Calculated properties

[HSE06 + spin-orbit coupling] SnHPO3 (Cc), mobile electrons: Seebeck coefficient at 300 K (doping 1e+18 per cm³) = -655 μV/K, Seebeck coefficient at 300 K (doping 1e+19 per cm³) = -458 μV/K, Seebeck coefficient at 300 K (doping 1e+20 per cm³) = -267 μV/K, Seebeck coefficient at 300 K (doping 1e+21 per cm³) = -109 μV/K
[HSE06 + spin-orbit coupling] Ba3SiO5 (I4/mcm), mobile electrons: Seebeck coefficient at 300 K (doping 1e+18 per cm³) = -652 μV/K, Seebeck coefficient at 300 K (doping 1e+19 per cm³) = -455 μV/K, Seebeck coefficient at 300 K (doping 1e+20 per cm³) = -265 μV/K, Seebeck coefficient at 300 K (doping 1e+21 per cm³) = -95 μV/K
[r2SCAN + spin-orbit coupling] Na5Zr2F13 (C2/m), positive charge carriers (holes) (remark: The holes are so heavy that they may hop rather than move in bands, which the calculation assumes): Seebeck coefficient at 300 K (doping 1e+18 per cm³) = 789 μV/K, Seebeck coefficient at 300 K (doping 1e+19 per cm³) = 591 μV/K, Seebeck coefficient at 300 K (doping 1e+20 per cm³) = 392 μV/K, Seebeck coefficient at 300 K (doping 1e+21 per cm³) = 191 μV/K
[r2SCAN + spin-orbit coupling] Al6Ge5 (R-3c), electrons (remark: The undoped crystal's own electrons and holes change the coefficient by 10 μV/K or more up to 10¹⁸ per cm³ at 600 K and up to 10¹⁹ at 900 K, and the second set's often at heavier doping and lower temperature too. Those values hang on the gap, and on giving electrons and holes the same relaxation time. r2SCAN usually makes a gap too narrow. HSE06 gives these bands a gap of 0.78 eV): Seebeck coefficient at 300 K (doping 1e+18 per cm³) = -546 μV/K, Seebeck coefficient at 300 K (doping 1e+19 per cm³) = -350 μV/K, Seebeck coefficient at 300 K (doping 1e+20 per cm³) = -174 μV/K, Seebeck coefficient at 300 K (doping 1e+21 per cm³) = -53 μV/K
[HSE06 + spin-orbit coupling] BaAl2GeS6 (P1), positive charge carriers (holes): Seebeck coefficient at 300 K (doping 1e+18 per cm³) = 647 μV/K, Seebeck coefficient at 300 K (doping 1e+19 per cm³) = 450 μV/K, Seebeck coefficient at 300 K (doping 1e+20 per cm³) = 262 μV/K, Seebeck coefficient at 300 K (doping 1e+21 per cm³) = 113 μV/K
[HSE06 + spin-orbit coupling] Mg3BiN (Pm-3m), holes: Seebeck coefficient at 300 K (doping 1e+18 per cm³) = 381 μV/K, Seebeck coefficient at 300 K (doping 1e+19 per cm³) = 193 μV/K, Seebeck coefficient at 300 K (doping 1e+20 per cm³) = 62 μV/K
[HSE06 + spin-orbit coupling] La3SbO7 (Cmcm), mobile electrons: Seebeck coefficient at 300 K (doping 1e+18 per cm³) = -428 μV/K, Seebeck coefficient at 300 K (doping 1e+19 per cm³) = -235 μV/K, Seebeck coefficient at 300 K (doping 1e+20 per cm³) = -82 μV/K, Seebeck coefficient at 300 K (doping 1e+21 per cm³) = -21 μV/K
[HSE06 + spin-orbit coupling] CaWON2 (P1), mobile electrons: Seebeck coefficient at 300 K (doping 1e+18 per cm³) = -501 μV/K, Seebeck coefficient at 300 K (doping 1e+19 per cm³) = -307 μV/K, Seebeck coefficient at 300 K (doping 1e+20 per cm³) = -143 μV/K, Seebeck coefficient at 300 K (doping 1e+21 per cm³) = -39 μV/K
[r2SCAN + spin-orbit coupling] W2MoS6 (P3m1), electrons (remark: The undoped crystal's own electrons and holes change the coefficient by 10 μV/K or more up to 10¹⁸ per cm³ at 900 K, and the second set's often at heavier doping and lower temperature too. Those values hang on the gap, and on giving electrons and holes the same relaxation time. r2SCAN usually makes a gap too narrow. HSE06 gives these bands a gap of 1.35 eV): Seebeck coefficient at 300 K (doping 1e+18 per cm³) = -515 μV/K, Seebeck coefficient at 300 K (doping 1e+19 per cm³) = -318 μV/K, Seebeck coefficient at 300 K (doping 1e+20 per cm³) = -135 μV/K, Seebeck coefficient at 300 K (doping 1e+21 per cm³) = -62 μV/K
[r2SCAN + spin-orbit coupling] K2ZnBr4 (P2_1), positive charge carriers (holes): Seebeck coefficient at 300 K (doping 1e+18 per cm³) = 586 μV/K, Seebeck coefficient at 300 K (doping 1e+19 per cm³) = 389 μV/K, Seebeck coefficient at 300 K (doping 1e+20 per cm³) = 203 μV/K, Seebeck coefficient at 300 K (doping 1e+21 per cm³) = 71 μV/K
[HSE06 + spin-orbit coupling] Ti3O3N2 (Cmcm), positive charge carriers (holes): Seebeck coefficient at 300 K (doping 1e+18 per cm³) = 475 μV/K, Seebeck coefficient at 300 K (doping 1e+19 per cm³) = 280 μV/K, Seebeck coefficient at 300 K (doping 1e+20 per cm³) = 110 μV/K, Seebeck coefficient at 300 K (doping 1e+21 per cm³) = 37 μV/K
[r2SCAN + spin-orbit coupling] Ba3In2O5Te (P4/mmm), mobile electrons (remark: The undoped crystal's own electrons and holes change the coefficient by 10 μV/K or more up to 10¹⁹ per cm³ at 300 K, up to 10¹⁹ at 600 K and up to 10¹⁹ at 900 K, and the second set's often at heavier doping and lower temperature too. Those values hang on the gap, and on giving electrons and holes the same relaxation time. r2SCAN usually makes a gap too narrow. HSE06 gives these bands a gap of 0.42 eV): Seebeck coefficient at 300 K (doping 1e+18 per cm³) = -74 μV/K, Seebeck coefficient at 300 K (doping 1e+19 per cm³) = -106 μV/K, Seebeck coefficient at 300 K (doping 1e+20 per cm³) = -34 μV/K
[HSE06 + spin-orbit coupling] Pb3Zr2TiO9 (Cm), mobile electrons: Seebeck coefficient at 300 K (doping 1e+18 per cm³) = -480 μV/K, Seebeck coefficient at 300 K (doping 1e+19 per cm³) = -287 μV/K, Seebeck coefficient at 300 K (doping 1e+20 per cm³) = -121 μV/K, Seebeck coefficient at 300 K (doping 1e+21 per cm³) = -29 μV/K
[HSE06 + spin-orbit coupling] ScSbSe3 (P2_1/m), positive charge carriers (holes): Seebeck coefficient at 300 K (doping 1e+18 per cm³) = 430 μV/K, Seebeck coefficient at 300 K (doping 1e+19 per cm³) = 236 μV/K, Seebeck coefficient at 300 K (doping 1e+20 per cm³) = 76 μV/K, Seebeck coefficient at 300 K (doping 1e+21 per cm³) = 19 μV/K
[r2SCAN + spin-orbit coupling] Ba3Te2O9 (P6_3/mmc), positive charge carriers (holes): Seebeck coefficient at 300 K (doping 1e+18 per cm³) = 652 μV/K, Seebeck coefficient at 300 K (doping 1e+19 per cm³) = 455 μV/K, Seebeck coefficient at 300 K (doping 1e+20 per cm³) = 268 μV/K, Seebeck coefficient at 300 K (doping 1e+21 per cm³) = 114 μV/K
[r2SCAN + spin-orbit coupling] Ga4SnS7 (Pc), positive charge carriers (holes): Seebeck coefficient at 300 K (doping 1e+18 per cm³) = 591 μV/K, Seebeck coefficient at 300 K (doping 1e+19 per cm³) = 394 μV/K, Seebeck coefficient at 300 K (doping 1e+20 per cm³) = 206 μV/K, Seebeck coefficient at 300 K (doping 1e+21 per cm³) = 66 μV/K